rocksalt CdS [Fm-3m], +0.5% [111] uniaxial strain by HSE06 → theoretical minimum direct energy gap 2.555 eV; vs measured: unstrained CdS (wurtzite, P63mc): band gap 2.5 eV (bulk)
hafnium titanium sulfide (HfTiS$_4$) [P-3m1] by rVV10 → theoretical minimum direct energy gap 0.407 eV
CdThNAs [R-3m] by revPBE0+SOC → theoretical minimum direct energy gap 1.768 eV, polycrystalline shear modulus in the Voigt-Reuss-Hill approximation 49.48 GPa, E$_{VRH}$ 125.2 GPa, elastic stiffness coefficient c$_{11}$ 158.5 GPa, elastic stiffness coefficient c$_{12}$ 67.03 GPa, elastic stiffness coefficient c$_{13}$ 51.49 GPa
cesium sodium calcium hydride (CsNaCaH$_4$) [I4mm] by HSE06 → theoretical minimum direct energy gap 3.914 eV
SrSiO3 [Pm-3m], -0.8% uniaxial strain along [110] by RS-DDH → theoretical minimum direct energy gap 6.125 eV
strontium calcium fluoride (SrCaF$_4$) [P4/mmm] by HSE12 → theoretical minimum direct energy gap 9.652 eV
Zn$_4$PbSeTe$_4$ [R3m] by TASK → theoretical minimum direct energy gap 1.717 eV
SnGe$_2$SiTe$_8$ [P-4] by HSE06 → theoretical minimum direct energy gap 0.663 eV
marcasite-type RuAs$_2$ [Pnnm], +3% uniaxial deformation along [001], cell otherwise fixed by LDA → theoretical minimum direct energy gap 0.744 eV
Al$_6$GaAs$_5$Sb$_2$ [R3m] by r2SCAN → theoretical minimum direct energy gap 0.568 eV
Cs-Na-Au-Bi compound CsNa$_2$Au$_3$Bi$_2$ [R-3m] by HISS+SOC (remark: doubtful: the gap is so narrow that the bands may be crossed or inverted) → theoretical minimum direct energy gap 0.062 eV
Sn$_3$TeSe$_5$ [R3] by rev-vdW-DF2 → theoretical minimum direct energy gap 0.478 eV